Calculated properties

Ge on Si's site next to interstitial C in diamond cubic Si (space group Fd-3m) (charge +1, spin 1/2, about Cs symmetry, nucleus: Si with 4 Si at 2.34 to 2.36 Å, 3.31 Å from the atom with the most spin, mean of 2 alike) was studied in DD-PBE0 on HSE06 geometries (remark: sensitive to the k-mesh), where its net spin on the atom (in its Voronoi cell) equals 0.037 electrons.